At the hybrid DFT (HSE06) level, CsAu (Fm-3m) (remark: without LO-TO splitting) shows a maximum zone-center phonon frequency (no LO-TO splitting) of 47 cm-1.
At the PET-MAD-S 1.6 (machine-learned potential) level, Cs₂PoI₆ (I4/m) (remark: doubtful) shows a formation energy per atom of -1.19 eV/atom.
At the PET-MAD-S 1.6 (machine-learned potential) level, CuPt₄ (I4/m) (-0.8% (001) biaxial strain) shows a lowest optical-branch frequency at the BZ center (negative for an imaginary mode) of 98.49 cm-1.
According to DFT-PBEsol, Ge2BO3Br (P321) has a bulk elastic modulus of 46 GPa.
According to GFN1-xTB (tight binding), ordered InAs₀.₂₅P₀.₇₅ (Pm3̄m) (uniaxial [110] strain of +2%, laterally clamped) has a lowest optical-branch frequency at the BZ center (negative for an imaginary mode) of 29.91 cm-1.
At the BLYP level, YScP2 (P4/mmm) shows a mixing enthalpy with respect to Fm3̄m ScP and Fm3̄m YP of 45.76 meV/atom.
According to r2SCAN+rVV10, LaNiCuGa (R3m) has a cell volume per atom of 18.7 Å^3/atom.
According to r2SCAN+rVV10, NbWSe₂Te₂ (P6̄m2) has an electronic density of states near the Fermi level (within about 0.2 eV) of 0.698 states/eV per atom.